transition-state theory on optB88-vdW//r²SCAN+rVV10 run on a-SiO₂ with a surface OH coverage of 4.1 per nm², reaction [C2F3O2]* + Ru(tmm)(CO)3 → [C2F3O2]Ru(tmm)(CO)2* + CO (Ru(tmm)(CO)3 = tricarbonyl(trimethylenemethane)ruthenium) at a full inhibitor layer of CF3COOH (bound by CF3COOH + OH* → C2O2F3* + H2O; 3.4 per nm²), less one molecule per cell,, surface cell area 1.45 nm², p = 10 Pa (remark: not checked against measurements; one patch of a glass that a learned potential made; the slab has a lower form; with estimated vibrations) finished: log10[k_des(product) (s⁻¹)] at 250 °C = 12.7